Simulation summary

formula; symmetry; system; method; remark; result
FeCoPtNi intermetallic; Pmmm; -; vdW-DF; -; "electronic density of states near the Fermi level (within about 0.2 eV) 0.706 states/eV per atom; average vF 3.717 10⁵ m/s; spin polarisation of the electronic states near the Fermi level -42.65 %; maximum atom-resolved spin moment 2.818 μ_B"
LuFeZn4 intermetallic; F-43m; -; r²SCAN; -; "electronic density of states near the Fermi level (within about 0.2 eV) 0.393 states/eV per atom; spin polarisation of the electronic states near the Fermi level -60.41 %; maximum atom-resolved spin moment 2.354 μ_B"
Ca2PdAu3Cd2 intermetallic; P3m1; at the lattice parameters of Ca2PdAu3In2; optB88-vdW; -; electronic density of states near the Fermi level (within about 0.2 eV) 0.368 states/eV per atom
YIrGe2; Cmcm; -; v2-sregTM; -; electronic density of states near the Fermi level (within about 0.2 eV) 0.426 states/eV per atom
Cu2ZnSnSe2Te2; C2; -; LDA; -; electronic density of states near the Fermi level (within about 0.2 eV) 0.105 states/eV per atom
V2NbGa2; P4/mbm; -; GGA-PBEsol; -; electronic density of states near the Fermi level (within about 0.2 eV) 0.521 states/eV per atom
ZrCd2Sb (zirconium cadmium antimonide); I-4m2; -; HSEsol; -; "electronic density of states near the Fermi level (within about 0.2 eV) 0.361 states/eV per atom; average vF 5.491 10⁵ m/s"
MoFeGa intermetallic; I4mm; -; BLYP; doubtful; "electronic density of states near the Fermi level (within about 0.2 eV) 0.879 states/eV per atom; average vF 2.603 10⁵ m/s"
UAgGa intermetallic; P6_3/mmc; -; GGA-PBEsol; -; "electronic density of states near the Fermi level (within about 0.2 eV) 1.380 states/eV per atom; spin polarisation of the electronic states near the Fermi level 50.03 %; G_VRH 60.63 GPa; E_Hill 154.1 GPa; C11 196.6 GPa; C12 89.67 GPa"
rhombohedral CuLaO3; -; +1% (0001) biaxial strain, out-of-plane dimension fixed; GGA-PBEsol; -; "electronic density of states near the Fermi level (within about 0.2 eV) 0.277 states/eV per atom; elastic strain energy 2.109 meV/atom"
NbHf2Se3Te3; P3m1; -; v2-sregTM; -; electronic density of states near the Fermi level (within about 0.2 eV) 0.436 states/eV per atom
ScTaCoZn intermetallic; P4mm; -; r²SCAN; -; "electronic density of states near the Fermi level (within about 0.2 eV) 0.708 states/eV per atom; average vF 2.628 10⁵ m/s"
GaB4Sb3P2; R3m; -; SCAN; -; electronic density of states near the Fermi level (within about 0.2 eV) 0.196 states/eV per atom
Ca2TaPbO6 (calcium tantalum lead oxide); R3; -; GGA-PBEsol; doubtful: the average over energy may be far from the value at the Fermi level itself, and can even change the other way; electronic density of states near the Fermi level (within about 0.2 eV) 0.362 states/eV per atom
TaRu intermetallic; Cmcm; at the lattice parameters of TaCu; GGA-PBEsol; -; electronic density of states near the Fermi level (within about 0.2 eV) 1.039 states/eV per atom
Hf2CAs; P6_3/mmc; (0001) biaxial strain, ε = +2%; v2-sregTM; -; electronic density of states near the Fermi level (within about 0.2 eV) 0.427 states/eV per atom
MnFe5PtPd; Amm2; -; WC; -; "electronic density of states near the Fermi level (within about 0.2 eV) 0.893 states/eV per atom; spin polarisation of the electronic states near the Fermi level -29.54 %; maximum atom-resolved spin moment 3.079 μ_B"
Sc4Ti2N; I4/mmm; -; TPSS; -; "electronic density of states near the Fermi level (within about 0.2 eV) 1.359 states/eV per atom; spin polarisation of the electronic states near the Fermi level -1.43 %; maximum atom-resolved spin moment 1.282 μ_B"
titanium diselenide; R-3m; -; r²SCAN+rVV10; -; electronic density of states near the Fermi level (within about 0.2 eV) 0.225 states/eV per atom
Cu6Pd2BiSb (copper palladium bismuth antimonide); P-6m2; -; GGA-PBEsol; doubtful; electronic density of states near the Fermi level (within about 0.2 eV) 0.352 states/eV per atom
V5Fe intermetallic; Cmmm; -; GGA-PBEsol; -; "electronic density of states near the Fermi level (within about 0.2 eV) 0.997 states/eV per atom; G_VRH 54.51 GPa; E_Hill 151.0 GPa; ν (Hill average) 0.385; polycrystalline longitudinal elastic wave velocity vl 6.450 km/s; polycrystalline transverse sound velocity 2.790 km/s"
LaLu5IrSe2 (lanthanum lutetium iridium selenide); Amm2; at the lattice parameters of LaLu5IrTe2; GGA-PBEsol; -; electronic density of states near the Fermi level (within about 0.2 eV) 0.788 states/eV per atom
CrRu2Ir6 intermetallic; C2/m; (001) biaxial strain, ε = -0.8%; r²SCAN; -; "electronic density of states near the Fermi level (within about 0.2 eV) 0.853 states/eV per atom; elastic strain energy 4.167 meV/atom; mean in-plane stress (negative in compression) -6.149 GPa"
RhPd8 intermetallic; I4/mmm; +2.25% (001) biaxial strain, out-of-plane dimension fixed; GGA-PBEsol; -; "electronic density of states near the Fermi level (within about 0.2 eV) 2.280 states/eV per atom; elastic strain energy 19.05 meV/atom; mean in-plane stress (negative in compression) 8.802 GPa"
Hf2RhNi3Al2 intermetallic; P3m1; -; GGA-PBEsol; -; electronic density of states near the Fermi level (within about 0.2 eV) 0.613 states/eV per atom
LaCoC2; P4/nmm; -; GGA-PBEsol; -; electronic density of states near the Fermi level (within about 0.2 eV) 0.284 states/eV per atom
MgIrSn2; Cmcm; +1.5% uniaxial strain along [001]; r²SCAN; -; "electronic density of states near the Fermi level (within about 0.2 eV) 0.257 states/eV per atom; elastic strain energy 1.712 meV/atom; uniaxial stress (tension positive) 1.900 GPa"
ZrPt3 intermetallic; Pm-3m; at the lattice parameters of LaPt3; LDA; -; "electronic density of states near the Fermi level (within about 0.2 eV) 0.244 states/eV per atom; average vF 2.929 10⁵ m/s"
Nb2MoRu intermetallic; Fm-3m; -; GGA-PBEsol; -; "electronic density of states near the Fermi level (within about 0.2 eV) 0.538 states/eV per atom; G_VRH 110.1 GPa; E_Hill 287.9 GPa; C11 455.1 GPa; C12 146.7 GPa; C44 87.58 GPa"
MnCo2PdNi4; Pmmm; -; OFR2; -; "electronic density of states near the Fermi level (within about 0.2 eV) 1.100 states/eV per atom; spin polarisation of the electronic states near the Fermi level -51.68 %; maximum atom-resolved spin moment 3.208 μ_B"
Nb5Mo4 intermetallic; P-3m1; -; WC; -; electronic density of states near the Fermi level (within about 0.2 eV) 0.610 states/eV per atom
Au2AgCo2Zn2 intermetallic; C2/m; -; r²SCAN; -; "electronic density of states near the Fermi level (within about 0.2 eV) 0.476 states/eV per atom; spin polarisation of the electronic states near the Fermi level -41.94 %; G_VRH 38.94 GPa; E_Hill 106.6 GPa; maximum atom-resolved spin moment 1.868 μ_B; ν (Hill average) 0.368"